DFT results

Formula & Symmetry & Theory & Result \\
\hline
NaBaCeBiO6 & F-43m & MACE-MPA-0 (machine-learned potential) & cell volume per atom 16.4 A^3/atom \\
Ca$_2$MnNiO$_6$ & P4/mmm, #123 & DFT-LDA & net magnetization 0.23 μB per atom \\